DFT results

With r2SCAN+U+rVV10, we obtain for rhombohedral KNa2CrBr6 (R3) a magnetisation of 0.12 T.
With DFT (r2SCAN), we obtain for monoclinic LaCuO3 (P21/c) a formation energy of -2.14 eV per atom.
With r2SCAN+rVV10, we obtain for tetragonal Ba4Bi2O (I4mm) a nearest neighbours (Ba–O) of 2.65 Å and a nearest neighbours (Ba–Bi) of 3.45 Å.
Calculations on tetragonal Zr2NbIn (P4/mmm) with DFT (r2SCAN) yield an interband ε2 (0.5 eV) of 50, an interband ε2 (0.75 eV) of 35, an interband ε2 (1 eV) of 30, an interband ε2 (1.25 eV) of 20, an interband ε2 (1.5 eV) of 19 and an interband ε2 (2 eV) of 17.
With DFT (r2SCAN), we obtain for orthorhombic Ta2As (Pnnm) a formation energy of -0.47 eV per atom.
Calculations on tetragonal Y5Ni2Sb (I4/mcm) with DFT (r2SCAN) yield a shear modulus of 24.6 GPa, a Young's modulus of 65.7 GPa, a Poisson ratio of 0.34, a density of 5.81 g/cm³, a hydrostatic bulk modulus of 67.0 GPa and a universal anisotropy index of 0.63.
Calculations on orthorhombic RaGdCuSe3 (Cmcm) with hybrid DFT (HSE06) yield a calculated least direct gap of 2.15 eV and a calculated band gap with spin-orbit coupling of 1.80 eV.
Calculations on tetragonal Ra2Ca2Sb2O (I4/mmm) with r2SCAN + SOC yield a valence spin splitting of 0.00 meV, a valence spin splitting coefficient α of 0.00 eV Å, a conduction spin splitting of 0.00 meV and a conduction spin splitting coefficient α of 0.00 eV Å.
With DFT (r2SCAN), we obtain for rhombohedral Mn3FeSi4 (R3) a mean Bader basin volume (Mn) of 10.6 Å³, a mean Bader basin volume (Fe) of 11.2 Å³ and a mean Bader basin volume (Si) of 12.5 Å³.
With DFT (r2SCAN), we obtain for Mg2In6Sn (C2/m) a formation energy of -0.02 eV per atom.
Calculations on TaCoRu2 (P4/mmm) with DFT (r2SCAN) yield an interband ε2 (0.5 eV) of 115, an interband ε2 (0.75 eV) of 58, an interband ε2 (1 eV) of 47, an interband ε2 (1.25 eV) of 39, an interband ε2 (1.5 eV) of 31 and an interband ε2 (2 eV) of 31.
With DFT (r2SCAN), we obtain for rhombohedral Sc8C3NSe3 (R-3m) an electrons per atom (filled shells, Sc 3d) of 1.7, a band centre from the Fermi level (filled shells, Sc 3d) of -2.79 eV, an electrons per atom (filled shells, C 2p) of 3.5, a band centre from the Fermi level (filled shells, C 2p) of -2.37 eV, an electrons per atom (filled shells, N 2p) of 4.3 and a band centre from the Fermi level (filled shells, N 2p) of -3.80 eV.